Computed values

orthorhombic NiSi in Pnma, Ga-O pair (Ga on Si's site and O off-centre on a vacant Ni site), MnP-type lattice, 96-site simulation cell, pair at r = 4.47 Å, nominal site separation 3.75 Å, coordination shells share no host atoms, 3 Si around O by RPBE on rescaled r²SCAN geometries (remark: not checked against measurements; may include binding to the vacancy beside O) -> binding energy (positive if they attract) 0.023 eV
tetragonal Al₂Cu in I4/mcm, Mn-O pair (Mn on Cu's site and interstitial O), θ phase, 96-atom host supercell by r2SCAN (remark: not checked against measurements; the functionals find different magnetic states) -> binding energy (of the most stable configuration found, positive if they attract) 0.076 eV
hexagonal Ru in P6₃/mmc, C-Cl pair (interstitial C and Cl off-centre on a vacant Ru site), 96-site cell, pair separation 3.51 Å, no common host neighbours, C with 6 and Cl with 3 Ru neighbours by PBEsol on rescaled r²SCAN geometries (remark: not checked against measurements; may include binding to the vacancy beside Cl; the interaction reaches far, so further shells and periodic images may matter) -> binding energy (positive if they attract) 0.238 eV